DFT results

Calculations on LaLuO3 in P3m1 with DFT-PBE yield a static permittivity of 24. When LaLuO3 (perovskite, Pnma) is measured, the static permittivity is 22 (single crystal). Calculations on RbBa2PCl2 in P-6m2, hexagonal with DFT-PBEsol yield a static permittivity of 13. With DFT-PBEsol, we obtain for Sn2GeSi3N8 in R3m a static permittivity of 15. With DFT-PBEsol, we obtain for MgCdZn2Te4 in Cm, monoclinic (remark: doubtful) a static permittivity of 11.